Simulation summary

SiCl2(OCH3)2 + CH3OH → SiCl(OCH3)3 + HCl (gas-phase protonolysis) / ωB97M-V//ωB97X-D3(BJ) / Eckart κ(T) for the highest transition state at T = 100 °C: 1 / Eckart κ(T) for the highest transition state at T = 200 °C: 1 / Eckart κ(T) for the highest transition state at T = 300 °C: 1 / Eckart κ(T) for the highest transition state at T = 400 °C: 1
the gas-phase reaction Ru(C2H5)Cp(CO)2 + Si(CH3)(OSiH3)3 → Ru(C2H5)(CH3)(CO)2 + Si(OSiH3)3(cyclo[CHCHCHCHCH]), second reactant: a molecular model of a methyl; surface modeled: a low-k organosilicate / ωB97M-V//ωB97X-D3(BJ) (remark: another of the model's groups binds in the highest saddle, which may lie too low) / Eckart κ(T) for the highest transition state at T = 100 °C: 1.1 / Eckart κ(T) for the highest transition state at T = 200 °C: 1.1 / Eckart κ(T) for the highest transition state at T = 300 °C: 1 / Eckart κ(T) for the highest transition state at T = 400 °C: 1
ligand-exchange reaction WOF4 + SiH3N(CH3)2 → WO(N(CH3)2)F3 + SiH3F in the gas phase / ωB97M-V//ωB97X-D3(BJ) (ωB97X-V for some structures) / Eckart κ(T) for the highest transition state at T = 100 °C: 1 / Eckart κ(T) for the highest transition state at T = 200 °C: 1 / Eckart κ(T) for the highest transition state at T = 300 °C: 1 / Eckart κ(T) for the highest transition state at T = 400 °C: 1
the gas-phase protolysis HfI4 + CH3C(O)OH → Hf(CH3C(O)O)I3 + HI / ωB97M-V//ωB97X-D3(BJ) / Eckart κ(T) for the highest transition state at T = 100 °C: 1 / Eckart κ(T) for the highest transition state at T = 200 °C: 1 / Eckart κ(T) for the highest transition state at T = 300 °C: 1 / Eckart κ(T) for the highest transition state at T = 400 °C: 1
Ga(C2H5)2I + HI → Ga(C2H5)I2 + C2H6 (gas-phase protonolysis) / ωB97M-V//ωB97X-D3(BJ) / Eckart κ(T) for the highest transition state at T = 100 °C: 1.7 / Eckart κ(T) for the highest transition state at T = 200 °C: 1.4 / Eckart κ(T) for the highest transition state at T = 300 °C: 1.3 / Eckart κ(T) for the highest transition state at T = 400 °C: 1.2
gas-phase reaction between RhH(CO)4 and GeH2 yielding the insertion product Rh(GeH3)(CO)4 / ωB97M-V//ωB97X-D3(BJ) / Eckart κ(T) for the highest transition state at T = 100 °C: 1 / Eckart κ(T) for the highest transition state at T = 200 °C: 1 / Eckart κ(T) for the highest transition state at T = 300 °C: 1 / Eckart κ(T) for the highest transition state at T = 400 °C: 1
the gas-phase protolysis WO(OH)3F + H2O → WO(OH)4 + HF / ωB97M-V//ωB97X-D3(BJ) / Eckart κ(T) for the highest transition state at T = 100 °C: 1 / Eckart κ(T) for the highest transition state at T = 200 °C: 1 / Eckart κ(T) for the highest transition state at T = 300 °C: 1 / Eckart κ(T) for the highest transition state at T = 400 °C: 1
bimolecular gas-phase exchange TaH3I2 + SiH4 → TaH4I + SiH3I / ωB97M-V//ωB97X-D3(BJ) / Eckart κ(T) for the highest transition state at T = 100 °C: 1 / Eckart κ(T) for the highest transition state at T = 200 °C: 1 / Eckart κ(T) for the highest transition state at T = 300 °C: 1 / Eckart κ(T) for the highest transition state at T = 400 °C: 1
WO(CH3O)Cl3 + CH3OH → WO(CH3O)2Cl2 + HCl (gas-phase protonolysis) / ωB97M-V//ωB97X-D3(BJ) / Eckart κ(T) for the highest transition state at T = 100 °C: 1 / Eckart κ(T) for the highest transition state at T = 200 °C: 1 / Eckart κ(T) for the highest transition state at T = 300 °C: 1 / Eckart κ(T) for the highest transition state at T = 400 °C: 1
oxidative addition of HCl to Rh(hfac)(CO) in the gas phase, giving RhH(hfac)Cl(CO), hfac: hexafluoroacetylacetonate / ωB97M-V//ωB97X-D3(BJ) / Eckart κ(T) for the highest transition state at T = 100 °C: 1 / Eckart κ(T) for the highest transition state at T = 200 °C: 1 / Eckart κ(T) for the highest transition state at T = 300 °C: 1 / Eckart κ(T) for the highest transition state at T = 400 °C: 1
the gas-phase abstraction Sn(CH3)4 + NH2 → Sn(CH2)(CH3)3 + NH3 / ωB97M-V//ωB97X-D3(BJ) / Eckart κ(T) for the highest transition state at T = 100 °C: 10 / Eckart κ(T) for the highest transition state at T = 200 °C: 4 / Eckart κ(T) for the highest transition state at T = 300 °C: 2.6 / Eckart κ(T) for the highest transition state at T = 400 °C: 2
the gas-phase protolysis Ti(CH3)Cl3 + (CH3)2NNH2 → Ti(CH3N(CH3)NH)Cl3 + CH4 / ωB97M-V//ωB97X-D3(BJ) / Eckart κ(T) for the highest transition state at T = 100 °C: 3.9 / Eckart κ(T) for the highest transition state at T = 200 °C: 2.2 / Eckart κ(T) for the highest transition state at T = 300 °C: 1.7 / Eckart κ(T) for the highest transition state at T = 400 °C: 1.5
oxidative addition IrCl3(g) + HI(g) → IrHCl3I(g) / ωB97M-V//ωB97X-D3(BJ) / Eckart κ(T) for the highest transition state at T = 100 °C: 1 / Eckart κ(T) for the highest transition state at T = 200 °C: 1 / Eckart κ(T) for the highest transition state at T = 300 °C: 1 / Eckart κ(T) for the highest transition state at T = 400 °C: 1
SnCl4 + PH3 → Sn(PH2)Cl3 + HCl (gas-phase protonolysis) / ωB97M-V//ωB97X-D3(BJ) / Eckart κ(T) for the highest transition state at T = 100 °C: 2.2 / Eckart κ(T) for the highest transition state at T = 200 °C: 1.6 / Eckart κ(T) for the highest transition state at T = 300 °C: 1.4 / Eckart κ(T) for the highest transition state at T = 400 °C: 1.3
bimolecular gas-phase exchange Al(CH3)2Cl + SiH2I2 → Al(CH3)ClI + SiH2ICH3 / ωB97M-V//ωB97X-D3(BJ) / Eckart κ(T) for the highest transition state at T = 100 °C: 1 / Eckart κ(T) for the highest transition state at T = 200 °C: 1 / Eckart κ(T) for the highest transition state at T = 300 °C: 1 / Eckart κ(T) for the highest transition state at T = 400 °C: 1
HfI4 + CH3CH(CH3)OH → Hf(CH3CH(CH3)O)I3 + HI (protonolysis, gas phase) / ωB97M-V//ωB97X-D3(BJ) / Eckart κ(T) for the highest transition state at T = 100 °C: 1 / Eckart κ(T) for the highest transition state at T = 200 °C: 1 / Eckart κ(T) for the highest transition state at T = 300 °C: 1 / Eckart κ(T) for the highest transition state at T = 400 °C: 1